otherwise hydrogen-covered InN(0001) surface, reaction Ga(C2H5)3(g) + NH2* → NH(Ga(C2H5)2)* + C2H6(g) (exchange with a surface group; the two bonds swap partners) at a surface In atom, 0.75 ML H coverage, H on an adjacent In, 1.30 nm² surface cell by r2SCAN+rVV10 (remark: the saddle covers only a later part of the step; the surface rearranged as it relaxed) => R(Ga-N) in the transition-state geometry, new bond 1.94 Å, R(C-H) in the transition-state geometry, new bond 1.34 Å, R(Ga-C) in the transition-state geometry, bond broken 4.25 Å, R(N-H) in the transition-state geometry, bond broken 1.48 Å, lower bound on ν‡ (imaginary mode, absolute value) 1306 cm^-1